transition-state theory on PBEsol with r2SCAN+rVV10's prefactor gives a Pd adatom on Mo(211) (remark: the same calculation in r2SCAN+rVV10 missed its lab check on barriers; the prefactor is assumed, and may be tenfold off) a Γex per path for adatom exchange with a surface atom at 25 °C of 1.5e-16 s⁻¹, a Γex per path for adatom exchange with a surface atom at 100 °C of 6.3e-11 s⁻¹, a Γex per path for adatom exchange with a surface atom at 250 °C of 0.00016 s⁻¹ and a Γex per path for adatom exchange with a surface atom at 400 °C of 0.59 s⁻¹.